CuIn$_5$Se$_8$ (F$\bar{4}$3m); PBEsol; D(E) averaged from about 0.4 eV below to about 0.4 eV above E$_F$ 0.260 states/eV per atom
HfNiSi$_4$ (P2/c), at 9 GPa; PBE; D(E) averaged from about 0.4 eV below to about 0.4 eV above E$_F$ 0.374 states/eV per atom
VSeS (P$\bar{6}$m2), on the lattice of MoSeS; PBE; D(E) averaged from about 0.4 eV below to about 0.4 eV above E$_F$ 0.431 states/eV per atom; spin polarization near the Fermi level -12.59 %; largest atomic spin magnetic moment 1.099 Bohr magnetons
ordered Ti$_{0.25}$Zr$_{0.75}$SeTe (P3m1); LDA; D(E) averaged from about 0.4 eV below to about 0.4 eV above E$_F$ 0.322 states/eV per atom
ordered Ta$_{0.75}$Nb$_{0.25}$S$_{1.75}$Se$_{0.25}$ (P3m1), +3% biaxial strain in the (0001) plane; r²SCAN+SOC (remark: doubtful); D(E) averaged from about 0.4 eV below to about 0.4 eV above E$_F$ 0.643 states/eV per atom
FeCoO$_2$ (P3m1), +1.5% uniaxial strain along [0001], other dimensions held; PBEsol; D(E) averaged from about 0.4 eV below to about 0.4 eV above E$_F$ 0.986 states/eV per atom; spin polarization near the Fermi level -82.89 %; largest atomic spin magnetic moment 3.499 Bohr magnetons; energy relative to the unstrained structure 1.258 meV/atom
MnFePt (Cm); PBEsol; D(E) averaged from about 0.4 eV below to about 0.4 eV above E$_F$ 1.230 states/eV per atom; largest atomic spin magnetic moment 2.528 Bohr magnetons
InB$_3$N$_4$ (C2/m), on the lattice of GaB3N4; r²SCAN+D3(BJ); D(E) averaged from about 0.4 eV below to about 0.4 eV above E$_F$ 0.066 states/eV per atom
TaSiC$_2$ (Pm); r2SCAN; D(E) averaged from about 0.4 eV below to about 0.4 eV above E$_F$ 0.316 states/eV per atom
Sr4Sn3 (I-43d); PBEsol; D(E) averaged from about 0.4 eV below to about 0.4 eV above E$_F$ 1.161 states/eV per atom
Co$_3$NiSi$_8$ (I4/mmm), +0.75% biaxial strain in the (001) plane; PBE; D(E) averaged from about 0.4 eV below to about 0.4 eV above E$_F$ 0.265 states/eV per atom; energy relative to the unstrained structure 0.887 meV/atom; half-trace of the in-plane stress tensor (compression negative) 1.501 GPa
Ti$_3$Mo$_3$Co$_7$ (R3m), -1.5% biaxial strain in the (11-20) plane; PBE; D(E) averaged from about 0.4 eV below to about 0.4 eV above E$_F$ 1.169 states/eV per atom
SbB$_2$As$_3$ (P$\bar{6}$m2), -1% biaxial strain in the (0001) plane; PBE+D3(BJ) (remark: doubtful); D(E) averaged from about 0.4 eV below to about 0.4 eV above E$_F$ 0.203 states/eV per atom
TaVSe$_5$ (Pmc2$_1$); PBEsol; D(E) averaged from about 0.4 eV below to about 0.4 eV above E$_F$ 0.523 states/eV per atom; spin polarization near the Fermi level 28.80 %; largest atomic spin magnetic moment 1.037 Bohr magnetons
ordered Sn$_{0.4375}$Ge$_{0.125}$Si$_{0.4375}$ (P3m1), at 1 GPa; r2SCAN; D(E) averaged from about 0.4 eV below to about 0.4 eV above E$_F$ 0.137 states/eV per atom
Pb$_3$ZrNb$_2$O$_9$ (P4/mmm), -2% biaxial strain in the (001) plane; r2SCAN; D(E) averaged from about 0.4 eV below to about 0.4 eV above E$_F$ 0.278 states/eV per atom; half-trace of the in-plane stress tensor (compression negative) -8.507 GPa
TaWO$_4$ (P$\bar{4}$2$_1$m), -3% uniaxial strain along [100]; LAK; D(E) averaged from about 0.4 eV below to about 0.4 eV above E$_F$ 0.335 states/eV per atom
HfZr2N3 (C2/m); LDA; D(E) averaged from about 0.4 eV below to about 0.4 eV above E$_F$ 0.320 states/eV per atom
inverse trirutile Mn$_2$TeO$_6$ (P4$_2$/mnm), -1% uniaxial strain along [110]; PBEsol (remark: doubtful); D(E) averaged from about 0.4 eV below to about 0.4 eV above E$_F$ 0.240 states/eV per atom; spin polarization near the Fermi level -1.95 %
NbWMo2S8 (P-6m2); r²SCAN+rVV10+SOC; D(E) averaged from about 0.4 eV below to about 0.4 eV above E$_F$ 0.182 states/eV per atom
TaReSi (Ima2), +1.5% biaxial strain in the (100) plane; PBEsol; D(E) averaged from about 0.4 eV below to about 0.4 eV above E$_F$ 0.490 states/eV per atom; energy relative to the unstrained structure 6.664 meV/atom; half-trace of the in-plane stress tensor (compression negative) 4.626 GPa
Hf$_5$Nb$_3$N$_8$ (P2/m), -1.5% uniaxial strain along [100]; revPBE; D(E) averaged from about 0.4 eV below to about 0.4 eV above E$_F$ 0.320 states/eV per atom
In$_4$SbAlN$_6$ (P3m1), on the lattice of In4GaAlN6; PW91; D(E) averaged from about 0.4 eV below to about 0.4 eV above E$_F$ 0.163 states/eV per atom
Ga$_7$N$_2$As$_5$ (R3m); LDA; D(E) averaged from about 0.4 eV below to about 0.4 eV above E$_F$ 0.085 states/eV per atom